Calculated properties

With r²SCAN+rVV10, we obtain for Pd(111) on SiO2(100) (rutile structure) (remark: this method failed a lab check: a work of adhesion's change between two substrates) a work of separation of 0.48 J/m², a work of adhesion (at most twice the metal's surface energy) of 0.48 J/m² and a contact angle of 138 degrees.